{"compound": "wurtzite GaN", "space_group": "P63mc, #186", "system": "gallium monovacancy adjacent to a substitutional indium impurity at the gallium site, charge 0, spin 3/2, about Cs symmetry, nucleus: Ga with 4 N at 1.92 to 1.95 Å, 3.88 Å from the atom with the most spin, mean of 2 alike", "method": "PBEsol on HSE06 geometries", "quadrupole coupling eQVzz/h of ⁶⁹Ga [MHz]": 9.60, "net spin on the atom (in its Voronoi cell) [electrons]": -0.001}